r²SCAN gives arsenic at the aluminum position in AlN (aluminum nitride) (M$_{tot}$ = 1 μ_B at q = -1, M$_{tot}$ = 0 μ_B at q = -2) (remark: one charge is never the lowest (negative U); such energies were too low in their lab check) a vertical optical ionization energy, electron to the conduction band, initial charge state -2 of 1.82 eV and a photon energy of vertical emission on hole capture at charge -2, if radiative of 3.09 eV. DD-r2SCAN gives the hydrogen–zirconium complex (H$_\text{i}$–Zr$_\text{Al}$) in corundum (aluminum oxide) (most favourable atomic arrangement for each defect charge) (remark: the pair may not be bound; not checked against measurements) a relaxation volume in charge state +2 with the Fermi level at the valence band maximum of 16.4 Å³, a V$_{rel}$ (q = +2, E$_{F}$ = CBM) of 32.5 Å³, a strain derivative of the defect formation energy, dE_f/dε, for biaxial tension in the (001) plane, q = +2, E$_{F}$ at the VBM of -170 meV/%, a strain sensitivity of the defect formation energy under [100] uniaxial tensile stress, signed minimum over orientations (q = +2, Fermi level at VBM) of -89 meV/% and a formation energy change per unit tensile strain under [100] uniaxial stress, highest value over orientations, q = +2, E$_{F}$ at the valence band maximum of -8 meV/%.